ordered Mg<sub>0.5</sub>Hg<sub>0.5</sub>O (space group Amm2)
functional: MACE-MPA-0 (machine-learned potential)
remark: without LO-TO splitting
top optical phonon: 487 cm⁻¹